Computed values

## Bi4O9Zn (P2/c)
r²SCAN results
calculated band gap: 1.64 eV